Computed values

PET-OMAD-S+D3(BJ) (machine-learned potential) gives Ga2TeSe2 (Cm) (remark: doubtful: the cell and its end members may not have kept one structure) an energy of mixing from Ga2Se3 and Ga2Te3 in the C2/m structure of 16.66 meV/atom.